First-principles data

When Si (Fd-3m) doped with 1.56 at.% substitutional N (7.7×10²⁰ cm⁻³) (periodic array of neutral dopants, at the undoped r2SCAN lattice, site symmetry 3m, no spin-orbit coupling) is calculated with HSE06 on r2SCAN geometries (remark: not checked against measurements; another form is close in energy, and other methods may prefer it), the net magnetic moment per dopant is 1 μB, the μ(N) is 0.05 μB and the mag. moment on the atoms bonded to N is 0.23 μB.